Within DFT-LDA, GaAl5P6 (C2/m) is found to have a density of states within about 0.4 eV of the Fermi level of 0.222 states/eV per atom.
Within DFT-LDA, Si substituting for Sb in Ag3Sb (Pmmn) (biaxial ε_∥ = +2% on (010), 12.5% Si) is found to have a density of states within about 0.4 eV of the Fermi level of 0.262 states/eV per atom.
C substituting for N (site 1 of 3) in HfZrTiN3 (Imm2) (doped with 6.67% carbon) was studied in r2SCAN meta-GGA, where its density of states within about 0.4 eV of the Fermi level equals 0.358 states/eV per atom.
Within r2SCAN meta-GGA, PdPb2 (I4/mcm) is found to have a density of states within about 0.4 eV of the Fermi level of 0.450 states/eV per atom.